We ran SevenNet-0 (machine-learned potential) on magnesium copper tin selenide (MgCu$_2$SnSe$_4$) [I-4] (sheared by +4.5% between the [110] and [001] axes) and found that its energy relative to the unstrained cell is 2.995 meV/atom and its shear stress is 0.872 GPa. We ran PBEsol on the Cr-Mo-Pd compound CrMoPd$_8$ [P4/m] (keeping the CrMoNi$_8$ lattice) (remark: without LO-TO splitting) and found that its highest zone-center phonon is 402 cm⁻¹. When nickel palladium silicide (Ni$_7$PdSi$_4$) [I-42m] is calculated with HSE12, the volume is 12 Å³ per atom. When scandium gallium aluminum nitride (ScGaAl$_2$N$_4$) [Pmm2] is calculated with vdW-DF2, the formation energy is -1.3 eV per atom. When lithium tin arsenide (LiSnAs) [R-3m] (under biaxial strain of -1% in the (10-10) plane) is calculated with PBEsol, the lowest optical phonon at the zone centre (negative if imaginary) is 63.29 cm⁻¹. When GaAs [P42/mnm] (+1.2% biaxial strain in the (001) plane) is calculated with HSE06, the calculated smallest direct gap is 1.229 eV, the energy relative to the unstrained cell is 2.845 meV/atom and the mean in-plane stress, positive in tension is 1.550 GPa. In the lab, unstrained GaAs (zincblende, F-43m) shows a band gap of 1.43 eV. When Nb3Ru [Fm-3m] (at 15 GPa) is calculated with CHGNet 0.3.0 (machine-learned potential), the volume is 16 Å³ per atom. We ran r²SCAN on magnesium cadmium zinc sulfide (Mg$_2$CdZn$_2$S$_5$) [I-4m2] (under biaxial strain of +3% in the (001) plane) and found that its lowest optical phonon at the zone centre (negative if imaginary) is 52.30 cm⁻¹, its mean electronic relative permittivity is 4.721, its long-wavelength refractive index (mean over directions) is 2.173 and its birefringence (extraordinary less ordinary index) is -0.054. We ran SevenNet-0 (machine-learned potential) on YScSe2O6F2 [Pm] and found that its lowest optical phonon at the zone centre (negative if imaginary) is 55.07 cm⁻¹. When kesterite Ag$_2$ZnSnS$_4$ (pressure: 2 GPa) is calculated with PBEsol, the calculated smallest direct gap is 0.415 eV. When the Ti-W-Rh compound Ti$_2$WRh [P4/mmm] is calculated with PET-OMat-S (machine-learned potential), the formation energy is -0.4 eV per atom. We ran PBEsol on the Ti-Ni compound Ti$_3$Ni [P4/mmm] (remark: without LO-TO splitting) and found that its highest zone-center phonon is 290 cm⁻¹. When HgCd$_4$SeTe$_4$ [R3m] is calculated with r²SCAN (remark: without LO-TO splitting), the highest zone-center phonon is 181 cm⁻¹. When the Nb-V compound NbV$_5$ [P-3m1] is calculated with r²SCAN, the volume is 14 Å³ per atom. When lithium palladium oxide (Li$_2$Pd$_3$O$_4$) [Immm] is calculated with HISS, the electron effective mass is 1.06 electron masses. When the Ca-Ag-La compound CaAg$_2$La [Fm-3m] (keeping the CaMg$_2$La lattice) is calculated with PBEsol, the electron-phonon coupling constant λ is 0.609 and the electrons' mean free path at 300 K is 3.632 nm. When Ca$_2$Sn$_2$GeP [P4mm] is calculated with PBEsol, the formation energy is -0.5 eV per atom. We ran HSE06 on Zn5S2SeTe2 [R3m] and found that its calculated band gap is 1.3 eV. When MgB2O4 [C2/c] is calculated with SevenNet-l3i5 (machine-learned potential), the formation energy is -2.5 eV per atom. When nickel aluminum sulfide (NiAl$_2$S$_4$) [C2/m] (keeping the NiGa$_2$S$_4$ lattice) is calculated with HSE06, the largest spin moment on one atom is 1.576 μB. When Sr3AsBr3 [Pm-3m] is calculated with PBEsol, the static dielectric constant is 11. When Cs$_2$TeCl$_4$I$_2$ [I4/mmm] (pressure: 4.5 GPa) is calculated with PBEsol, the calculated smallest direct gap is 1.485 eV. We ran HSE06 on Hg$_4$C$_4$PN$_7$ [P1] and found that its electron effective mass is 0.75 electron masses. We ran r²SCAN on Cs3KMoWO8 [P3m1] and found that its lowest optical phonon at the zone centre (negative if imaginary) is 20.46 cm⁻¹.